DFT results

| Crystal | Space group | Case | Method | Remark | Ionization potential [eV] |
|---|---|---|---|---|---|
| lanthanum cobalt platinum oxide (La2CoPtO6) | P21/c | (010) slab, thickness t = 5.8 Å | HSE06 | - | 5.5 |
| SrHgPb intermetallic | P63mc | (11-20) slab, thickness t = 7.5 Å | r²SCAN | - | 3.8 |
| rubidium sodium magnesium oxide (RbNaMgO2) | - | (001) slab, roughly 9 angstroms thick, using the ordered phase's crystallographic axes, outermost rubidium atoms replaced by thallium | LDA | - | 4.2 |
| WSTe | - | neutral missing sulfur atom in a sheet, supercell of 36 atoms | vdW-DF-cx | - | 5.0 |
| cadmium gallium bismuth sulfide (CdGa4Bi4S) | R3m | (010) slab, thickness t = 6.6 Å | r2SCAN+D4 | - | 4.5 |
| CsK2At3 | P-3m1 | (10-10) slab, thickness t = 9.0 Å | GGA-PBEsol | - | 4.5 |
| Sb3AsS6 | - | neutral missing sulfur atom (site 5 of 6) in a sheet, supercell of 40 atoms | r²SCAN | doubtful | 5.4 |
| CuCo2As2O8 | P-1 | (001) slab, thickness t = 18.7 Å | r²SCAN | - | 6.5 |
| strontium aluminum bismuth oxide (Sr2AlBiO6) | I4/m | (100) slab, thickness t = 5.6 Å | LDA | - | 5.1 |
| PbCdSnTe3 | Imm2 | (010) surface, 12.6 Å film | sX-LDA | doubtful: this k-mesh is coarse for a metal | 4.5 |
| InGa2As3 | C2 | (100) surface, 18.4 Å film | r2SCAN+D3(BJ)-ATM | - | 5.1 |
| CaZnAsCl | R-3m | nanosheet, 2-layer slab | LDA | - | 5.0 |
| RhSeI | P21/m | nanosheet, 2-layer slab | r²SCAN | - | 5.3 |
| SnGe4SSe4 | R3m | (11-20) slab, thickness t = 5.9 Å | HSE06 | - | 5.3 |
| AgP2VS6 | P2/c | nanosheet, layer count 1 | rVV10 | not the ground state | 5.7 |
| LaAt3 | - | iodine incorporated on the astatine sublattice (2-fold site) in a sheet, 1-in-24 replacement | LDA | - | 5.8 |
| Cd2Hg3S3Se2 | Imm2 | (010) slab, thickness t = 8.5 Å | LDA | - | 5.6 |
| sodium lithium beryllium phosphide (NaLiBe2P2) | P-3m1 | (11-20) slab, thickness t = 5.5 Å | PBEsol+D3(BJ) | - | 4.7 |
| zinc-blende BePo | F-43m | (110) surface, 12.3 Å film | LAK | - | 4.8 |
| InGaPAs | Pmm2 | (010) slab, thickness t = 6.1 Å | r²SCAN | - | 5.1 |
| silver tin selenide (Ag2SnSe3) | Cmc21 | (010) slab, thickness t = 7.3 Å | r²SCAN | - | 5.6 |
| barium tin telluride (BaSn2Te3) | C2/c | (100) slab, thickness t = 14.0 Å | r²SCAN | - | 5.5 |
| BaLa2O2 | I4/mmm | (101) surface, 4.1 Å film | HSE06 | doubtful: this k-mesh is coarse for a metal | 2.2 |
| lithium magnesium hydride (LiMgH3) | R-3 | (11-20) slab, thickness t = 9.9 Å | LAK | - | 5.7 |